Q: What does PET-OMAD-S (machine-learned potential) give for Cd2Zn5Te7 [R3m]?
A: The bulk modulus B is 46 GPa.

Task: estimate the PET-OMAD-S (machine-learned potential) result for In6AlP7 [R3m].
Answer: lowest zone-centre optic mode frequency (negative when imaginary) 30.56 cm^-1

Q: What does WC give for Cu8Ga [I4/mmm] (-1% uniaxial strain parallel to [001])?
A: The electronic density of states near the Fermi level (within about 0.2 eV) is 0.322 states/eV per atom.

Task: estimate the PBEsol result for VNi2Si3 [Ibam].
Answer: V/N 13.2 Å^3/atom